Calculated properties

formula  symmetry  system  method  remark  result
chlorinated m-HfO2(-111), Cl areal density 9.2 × 10¹⁴ cm⁻²  -  reaction Hf(TMEDA)* + 4 Cl* → Hf vacancy + HfCl4(TMEDA)(g) (TMEDA = tetramethylethylenediamine) at a top Hf atom (originally bonded to 4 O and 3 Cl), 1.31 nm^2 surface supercell  r²SCAN+rVV10  not checked against measurements; includes the strain of a crowded layer; may include a rearrangement of the surface  energy cost of releasing the etch product from the surface into the gas phase 1.52 eV
HfSiO4  I41/amd  B on Si's site  r²SCAN with HSE06 band edges + a polaron self-interaction correction  a charge may not be stable; the host's gap may be too narrow; the carriers probably lie mostly on the host's atoms; this method missed its lab check  acceptor ionization energy (0/-1) 1.56 eV; (0/-1) charge transition level below the CBM 5.69 eV
Si(100)-(2×1), with one Cl on each dimer atom  -  etch step (*Si)2(*SiCl)Si• + Br2(g) → (*Si)2(*SiCl)SiBr + Br(g) (the dangling bond taking Br from Br2), 1.18 nm² cell  HSE06-D3(BJ)//r²SCAN+rVV10 with a CCSD(T) cluster correction  not checked against measurements  E_des of the gaseous product 0.14 eV
InGaZnO4  P2/m  interstitial N, with its cations ordered, net spin 1 μB at charge +2 and 2 μB at charge +1, in a metastable form at charge +2  HISS  one charge is never the lowest (negative U); this method missed its lab check  (+2/+1) charge transition level above the VBM 1.09 eV; (+2/+1) charge transition level below the CBM 2.95 eV
gas-phase ion-pair formation e⁻ + Hf(OMe)2 → Hf(OMe)⁺ + OCH3⁻ + e⁻  -  -  PBE0-D3(BJ)//ωB97X-D3(BJ)  not checked against measurements  thermochemical reaction threshold ΔE(0 K) 9.72 eV
clean (110) surface of RuAl  -  etch step NF3(g) → F (on 1 Ru) + NF2 (on 1 Ru) (NF3 breaking its N-F bond), 1.00 nm^2 surface supercell  r²SCAN+rVV10  not checked against measurements; r2SCAN+rVV10's magnetism here may be an artefact  pre-reaction adsorption energy, negative for a bound state -0.72 eV; energy of the product relative to the separated reactants -2.69 eV
an adatom of Li on free-standing monolayer 1T-SnS2  -  -  r²SCAN+rVV10 + SOC  a shallow level, mostly set by the cell's size; depends on the cell's size; such values missed their lab check  (+1/0) charge transition level above the VBM 1.55 eV; donor ionization energy (+1/0) 0.40 eV; (+1/0) charge transition level relative to the vacuum level -5.56 eV
equilibrium [AlF3(H2O)3](aq) + F⁻(aq) ⇌ [AlF4(H2O)2]⁻(aq) + H2O  -  -  r²SCAN-D4/SMD//B3LYP-D4 with 12 explicit outer waters  the same calculation in ωB97M-V/SMD missed its lab check; the method's mean absolute error on like measurements is 1.9 log units  lg K for complex formation at 25 °C 2.9
W(OH)* + H* → W* + H2O* step on the Si-terminated (112) facet of tetragonal WSi2  -  -  rev-vdW-DF2  this method missed its lab check; the saddle is only one stage's, and another may be higher; DFT didn't follow the whole path  activation barrier from reactants adsorbed at infinite separation 2.41 eV
orthorhombic Pd3NaH2  Cmmm, orthorhombic  r²SCAN geometry, c < a < b setting  PBEsol + Boltzmann transport with a constant mean free path  the same calculation in r2SCAN missed its lab check; the mean Hall coefficient's sign depends on the scattering that is assumed; so anisotropic that a polycrystal's value can lie far from the mean  ordinary RH at 295 K (H ∥ a, low-field limit, negative if electron-like) 0.195 ×10⁻¹⁰ m³/C; ordinary RH at 295 K (H ∥ b, low-field limit, negative if electron-like) 0.722 ×10⁻¹⁰ m³/C; ordinary Hall resistivity per unit field ρH/B at 295 K for weak B along c (negative for electron-like conduction) 0.675 ×10⁻¹⁰ m³/C; ordinary Hall coefficient R0 in the weak-field limit at 295 K, averaged over directions (negative for electron-like carriers) 0.531 ×10⁻¹⁰ m³/C
ferroelectric Pca2_1 ZrO2(001) film sandwiched between Hf-terminated HfN(111) electrodes under short-circuit conditions  -  NaCl-type HfN strained onto a film of 8 cation planes, sharp-interface monodomain model, polarization relative to the cubic CaF₂-type structure  spin-polarized r²SCAN+rVV10 on geometries relaxed without spin  the same calculation in HSE06 missed its lab check; a band edge is near the Fermi level in r2SCAN+rVV10, so carriers may spill into the film  electron Schottky barrier height with polarization pointing away from the interface 0.89 eV; n-type Schottky barrier with polarisation pointing towards the interface 0.17 eV; hole SBH at the interface on the tail side of the polarization vector 3.54 eV; hole injection barrier at the electrode to which the polarization points 4.25 eV
amorphous TiO2 with 4.1 OH per nm²  -  reaction O-H* + MoO2Cl2 → O-MoO2Cl* + HCl at a full inhibitor layer of bis(dimethylamino)dimethylsilane (bound by SiMe2(NMe2)2 + H* → SiC4H12N* + C2H7N; 2.0 per nm²), 1.46 nm² cell  r²SCAN+rVV10  one patch of a glass that a learned potential made  H–Cl distance between the reacting atoms in the transition state 1.43 Å; Mo–O distance between the reacting atoms in the transition state 1.88 Å; O–H distance between the reacting atoms in the transition state 1.35 Å; Mo–Cl distance between the reacting atoms in the transition state 2.90 Å
cubic copper (Cu)  Fm-3m, cubic  F–vacancy complex, exposed to F2 gas at 1 bar, equilibrium vacancy population, compound formation suppressed  PBEsol on rescaled r²SCAN geometries  not checked against measurements; it has a very soft mode at the vacancy, so its vibrations are rough; beyond the dilute limit, so only a formal value  log₁₀ solubility of F (F/host atomic ratio) at 100 °C 2.8; log₁₀ solubility of F (F/host atomic ratio) at 400 °C 0.7; log₁₀ solubility of F (F/host atomic ratio) at 800 °C -0.1
amorphous Al2O3 with 7.2 OH per nm²  -  reaction [C5H5N]* + MoO2Cl2 → [C5H5N]·MoO2Cl2 at a full inhibitor layer of pyridine (bound by pyridine → pyridine*; 0.9 per nm²), 1.11 nm² cell, gas at 10 Pa  transition-state theory on rev-vdW-DF2//r²SCAN+rVV10  not checked against measurements; one patch of a glass that a learned potential made; the slab has a lower form; with estimated vibrations  log₁₀ of the net reaction rate per surface site (s⁻¹) at 250 °C, side reactions ignored -2.8; log₁₀ of the net reaction rate per surface site (s⁻¹) at 400 °C, side reactions ignored -2.1; log₁₀ of the net reaction rate per surface site (s⁻¹) at 550 °C, side reactions ignored -1.7
gaseous WO2I  -  -  PBE0-D3(BJ)  -  W-I coordination bond length, from central W to ligand I 2.611 Å; W-O coordination bond length, from central W to ligand O 1.692 Å; IAO atomic charge at the W center 1.40 e; Bader charge on the central W 2.18 e
the gas-phase dissociative ionization e⁻ + MnCl(CO)2 → Mn(CO)2⁺ + Cl + 2 e⁻  -  -  CCSD(T)//ωB97X-D3(BJ)  not checked against measurements  thermochemical reaction threshold ΔE(0 K) 10.80 eV
two Sc atoms substituting for Al, paired, at the 180° domain wall on (10-10) in wurtzite AlN  -  zigzag IDB* wall, defect with q = 0 at (0.333, 0.667, 0) + (0.333, -0.333, 0) (non-polar parent cell, fractional), A_wall = 93 Å² per defect, flat-wall switching path  LDA on r²SCAN+rVV10 geometries  not checked against measurements  domain-wall step barrier through the defect, easier direction 2.787 eV; barrier to the wall stepping through the defect in the less favourable direction 2.992 eV; overall energy barrier for the domain wall to pass the defect, easier direction 3.111 eV; Ea for domain-wall motion past the defect (overall, hard direction) 3.146 eV; energy barrier for moving the defect-free domain wall over the same wall area 2.976 eV
the reaction SiClN(C(CH3)(NCH(CH3)2))(CH(CH3)2)* → iPr-amd* + SiCl* on Co/Si-terminated CoSi2(110)  -  iPr-amd: N,N'-diisopropylacetamidinate  r²SCAN+rVV10//rev-vdW-DF2  not checked against measurements  reaction energy with each species adsorbed separately -0.76 eV
a-InGaZnO (In:Ga:Zn = 1:4:1)  -  O atom (bonded to 1 In and 2 Ga; 1.68 Å from the defect) at interstitial H (charge -1; as a hydroxyl; nearest metals Ga at 2.4 Å, Ga at 2.5 Å, In at 2.6 Å, Ga at 2.7 Å and In at 2.9 Å)  HSE06 on r²SCAN geometries  such values missed their lab check; a learned potential made the glass; metals trap two of the electrons, and in HSE06 such forms are almost never as stable as charge +1; includes a lasting rearrangement of the glass  oxygen-17 quadrupolar coupling C_Q 5.61 MHz
gaseous Mo(iPr)F5  -  name: pentafluoro(isopropyl)molybdenum  ωB97M-V//ωB97X-D3(BJ)  -  anion relaxation energy (E_relaxed − E_neutral geometry) -0.49 eV
Cu_4 on H-terminated Ge(100)-(2×1), one H per dimer atom  -  no reaction with the surface  r²SCAN+rVV10  this method missed its lab check; may include a change of the surface itself; an atom lies within the surface; rests on an intact structure that is metastable against reacting with the surface; the flat form isn't level  energy of the heaped or upright form less the flat-lying form 0.29 eV
Al(111) with 0.9 F per nm² on its terrace  -  etch step *Al + *F → AlF(g) (the Al is an adatom, and takes F from the terrace), 1.10 nm² cell  rev-vdW-DF2//r²SCAN+rVV10  not checked against measurements; a higher saddle may lie on the way  activation energy 0.01 eV; backward barrier from the adsorbed product state 0.19 eV; overall activation barrier including product desorption (maximum energy increase from any state to a subsequent one) 0.95 eV
H-covered 4H-SiC(000-1) with bilayer steps, apart from the reacting sites  -  reaction AlCl3(g) → AlCl2* + Cl* (dissociative adsorption; AlCl2 goes to the Si atom and Cl to the C atom) at an atom of a step's edge and a top atom bonded to it (bare Si and bare C), periodic surface cell, 2.62 nm²  HSE06-D3(BJ)//r²SCAN+rVV10  r2SCAN+rVV10 missed its lab check on barriers  ΔE‡ (from the adsorbed state) 3.20 eV; relative energy of the transition state (zero = separated reactants) -0.43 eV; reverse reaction barrier 0.94 eV
amorphous phase of SiO2  -  one Kr atom, at the migration bottleneck of one glass model, inside a ring with 9 Si and 9 O members, centred 2.58 Å from the nearest atom before gas insertion, tightest contact 2.84 Å from guest Kr to host O  transition-state theory on r²SCAN+rVV10  not checked against measurements; a learned potential made the glass; uncertain by an order of magnitude or more  log10 of that cell's dilute-gas permeability in mol/(m s Pa) at 200 °C -17.7; log10 of that cell's dilute-gas permeability in mol/(m s Pa) at 400 °C -16.6; log10 of that cell's dilute-gas permeability in mol/(m s Pa) at 900 °C -15.4